Simulation summary

DFT (r2SCAN) run on F interstitial in amorphous InGaZnO₄, charge state -1, ionic F⁻ with neighbours Zn 2.01 Å, Zn 2.10 Å, In 2.27 Å (remark: a learned potential made the glass) finished: largest harmonic vibrational wavenumber with only the defect atoms free to move = 399 cm⁻¹, Bader charge on that F atom = -0.80 e
DFT (r2SCAN) run on one F atom replacing one O atom in amorphous In-Ga-Zn oxide (In:Ga:Zn atomic ratio 3:1:1), charge +1, as a fluoride ion, with F bonded to In at 2.25 Å, In at 2.26 Å, In at 2.29 Å, In at 2.50 Å (remark: a learned potential made the glass) finished: largest harmonic vibrational wavenumber with only the defect atoms free to move = 340 cm⁻¹, Bader charge on that F atom = -0.81 e